Calculated properties

1. monoclinic HfO2 in P21/c, C on O's site next to Si on Hf's site, charge +3, spin 1/2, on the O site with 3 Hf at a mean 2.08 Å, about C1 symmetry, nucleus: Hf with 7 O at 2.02 to 2.32 Å, 3.35 Å from the atom with the most spin: PBEsol on HSE06 geometries (remark: the isotropic part lacks core polarization) isotropic ¹⁷⁷Hf hyperfine coupling a 11.5 MHz, axial ¹⁷⁷Hf hyperfine coupling b (A∥ = a + 2b) 0.95 MHz
2. Hf1 O4 Zr1 in Pc, #7, substitutional La on the Zr site, polar orthorhombic phase, Hf and Zr in alternate (001) planes, charge +1, spin 1, about C1 symmetry, nucleus: Hf with 7 O at 2.02 to 2.27 Å, 7.73 Å from the atom with the most spin: DD-PBE0 on HSE06 geometries (remark: a lower, rearranged state exists; the defect's images may have set the spin's place; the isotropic part lacks core polarization) isotropic ¹⁷⁷Hf hyperfine coupling a 7.68 MHz, axial ¹⁷⁷Hf hyperfine coupling b (A∥ = a + 2b) 2.54 MHz
3. HfSiO4 in I41/amd, vacancy of Hf next to a vacancy of O, charge -3, spin 1/2, about Cs symmetry, nucleus: Hf with 7 O at 1.97 to 2.28 Å, 3.11 Å from the atom with the most spin: r2SCAN on HSE06 geometries (remark: the isotropic part lacks core polarization) isotropic ¹⁷⁷Hf hyperfine coupling a 2.72 MHz, axial ¹⁷⁷Hf hyperfine coupling b (A∥ = a + 2b) 2.41 MHz